[r2SCAN] CaLa2Sc2In5 in No. 127: number of electrons in occupied 5s states per In atom = 1.2, DOS-weighted average of E − E_F over occupied In 5s states = -5.49 eV, number of electrons in occupied 5p states per In atom = 2.3, DOS-weighted average of E − E_F over occupied In 5p states = -2.01 eV
[HSE06] RbMgZnBr5 in No. 15: calculated E_g^dir = 4.73 eV, bandgap calculated with spin–orbit coupling (SOC) = 4.58 eV, calculated lowest direct bandgap including spin-orbit interaction = 4.58 eV
[r2SCAN] Eu3S2F4 in No. 139: volume magnetization μ_0M = 1.44 T, Fermi-level spin polarization = 100 %
[r²SCAN+rVV10] InSn2Bi in No. 160: calculated electronic band gap = 0.00 eV
[r2SCAN] Mn2Fe4GeSi in P-4m2: real permittivity ε′ at 633 nm = -0.22, imaginary relative permittivity (2nk) at 633 nm = 19
[r2SCAN] Y4SbS2 in No. 63: Fermi-level DOS projected onto Y 4d orbitals (per eV per Y atom) = 0.48, Fermi-level DOS projected onto Sb 5s orbitals (per eV per Sb atom) = 0.003, Fermi-level DOS projected onto Sb 5p orbitals (per eV per Sb atom) = 0.037, Fermi-level DOS projected onto S 3p orbitals (per eV per S atom) = 0.037
[r2SCAN] La2Ni9Zn in No. 65: number of electrons in occupied 5d states per La atom = 2.6, DOS-weighted average of E − E_F over occupied La 5d states = -2.86 eV, number of electrons in occupied 4f states per La atom = 0.3, DOS-weighted average of E − E_F over occupied La 4f states = -1.80 eV, number of electrons in occupied 3d states per Ni atom = 8.9, DOS-weighted average of E − E_F over occupied Ni 3d states = -1.78 eV
[r²SCAN+rVV10] K2TcI2Cl4 in No. 12: enthalpy of formation = -1.42 eV/atom
[r2SCAN] quaternary Heusler MnFeCoGa in No. 216: mean atomic volume = 12.1 Å³/atom
[r2SCAN] CoPt in No. 12: elastic modulus c46 = -17.5 GPa
[r2SCAN] PtScTaO6 in No. 102: average Bader charge of Pt = 1.72 e, average Bader charge of Sc = 2.14 e, average Bader charge of Ta = 3.03 e, average Bader charge of O = -1.15 e
[r²SCAN+rVV10] Y2ScZrSb4 in No. 10: distance between the nearest scandium and antimony atoms = 2.94 angstrom, distance between the nearest zirconium and antimony atoms = 2.94 angstrom, distance between the nearest yttrium and antimony atoms = 3.06 angstrom
[HSE06] InTiSe2 in No. 187: maximum magnitude of the atomic-sphere moment μ(Ti) = 0.78 μ_B
[r2SCAN] CaYNi8C2 in No. 191: rigidity modulus = 60.3 GPa, Young modulus = 161 GPa, Poisson's coefficient ν = 0.34, D_calc = 7.22 g/cm^3, bulk modulus = 167 GPa, A_U = 0.58
[r2SCAN] Sr2PtAu3 in No. 25: Fermi-level DOS projected onto Sr 4d orbitals (per eV per Sr atom) = 0.30, Fermi-level DOS projected onto Pt 5d orbitals (per eV per Pt atom) = 0.31, Fermi-level DOS projected onto Au 5d orbitals (per eV per Au atom) = 0.080
[r²SCAN+U] TiV3O9 in No. 9: number of electrons in occupied 3d states per Ti atom = 1.8, normalized first moment of the occupied Ti 3d projected density of states about the VBM = -5.29 eV, number of electrons in occupied 3d states per V atom = 2.9, normalized first moment of the occupied V 3d projected density of states about the VBM = -5.16 eV, number of electrons in occupied 2p states per O atom = 4.8, normalized first moment of the occupied O 2p projected density of states about the VBM = -4.38 eV
[r2SCAN] Sr3CaPa2N6 in C2/m: enthalpy of formation = -1.51 eV/atom
[r2SCAN] Hf5P6 in No. 12: distance between the nearest hafnium and phosphorus atoms = 2.59 angstrom
[r2SCAN] SrCu2Al in R3m: unscreened free-electron (Drude) plasma energy = 5.25 eV, smallest principal Drude plasma energy ħω_p = 2.50 eV, lowest volume plasmon energy E_p = 3.27 eV, optical transparency window width ΔE above the plasmon = 0.00 eV, plasmonic quality factor −ε_1/ε_2 at 633 nm = 0.83, solar energy absorption of an opaque layer = 34 %
[r2SCAN] Ti2PdCuGa2 in No. 187: average volume of titanium atoms by Bader partitioning = 11.0 Å^3, average volume of palladium atoms by Bader partitioning = 19.8 Å^3, average volume of copper atoms by Bader partitioning = 15.7 Å^3, average volume of gallium atoms by Bader partitioning = 16.1 Å^3
[r²SCAN+rVV10] Rb4I3Br in Cmmm: density of states effective mass for electrons = 0.35 m₀, effective conduction band density of states (300 K) = 5.2e+18 cm⁻³, gap to the next-higher conduction band = 0.71 eV, m_h* = 3.8 m₀, density of states effective mass of holes = 4.0 m₀, valence band effective density of states N_v at 300 K = 2e+20 cm⁻³
[r2SCAN] Hf2AgAu3 in No. 99: D_calc = 15.9 g/cm^3
[r²SCAN+rVV10] C10H16Ag2I4N4 in No. 2: average volume of silver atoms by Bader partitioning = 22.2 Å^3, average volume of carbon atoms by Bader partitioning = 9.6 Å^3, average volume of nitrogen atoms by Bader partitioning = 11.3 Å^3, average volume of hydrogen atoms by Bader partitioning = 6.0 Å^3, average volume of iodine atoms by Bader partitioning = 47.6 Å^3
[r2SCAN] Sc2Pd3In2 in No. 166: In quadrupolar coupling constant C_Q (absolute value) = 158 MHz, highest NQR transition frequency for In = 26.3 MHz
[r2SCAN] RhPd5Pt4 in No. 12 (remark: metallic, and in good metals electrons carry most of the heat): bulk-to-shear modulus ratio = 3.02, compressional wave velocity = 4.45 km/s, S-wave velocity V_S = 2.13 km/s, average speed of sound = 2.40 km/s, Debye temperature θ_D = 289 K, κ_min = 0.80 W/(m·K)
[r²SCAN+rVV10] La4YTe7 in Cm: principal EFG component V_zz at the Y site = -0.32 ×10²¹ V/m², asymmetry parameter of the electric field gradient at Y = 0.42
[HSE06] C6H7BrClN in P-1: calculated E_g^dir = 4.91 eV, bandgap calculated with spin–orbit coupling (SOC) = 4.71 eV
[r²SCAN+rVV10] C14H18Ag2I4N2 in No. 2: average Bader charge of Ag = 0.32 e, average Bader charge of C = 0.18 e, average Bader charge of N = -1.35 e, average Bader charge of H = 0.09 e, average Bader charge of I = -0.53 e
[r²SCAN+U] SrRhPuO6 in No. 163: magnitude of the Pu spin magnetic moment with spin-orbit coupling = 1.32 μ_B
[r²SCAN+rVV10] C14H18N2OS in P-1: S quadrupolar coupling constant C_Q (absolute value) = 36.5 MHz, highest NQR transition frequency for S = 19.1 MHz
[r²SCAN+rVV10] Ba4Se3Cl in No. 139: σ_abs/V for a small spherical nanoparticle in water at λ = 400–700 nm = 0.62 μm²/μm³, σ_abs/V for a small spherical nanoparticle in water at λ = 700–1350 nm = 25 μm²/μm³
[r2SCAN] NbWMo2 in No. 123: number of electrons in occupied 4d states per Nb atom = 4.1, DOS-weighted average of E − E_F over occupied Nb 4d states = -2.36 eV, number of electrons in occupied 5d states per W atom = 4.8, DOS-weighted average of E − E_F over occupied W 5d states = -2.81 eV, number of electrons in occupied 4d states per Mo atom = 5.2, DOS-weighted average of E − E_F over occupied Mo 4d states = -2.50 eV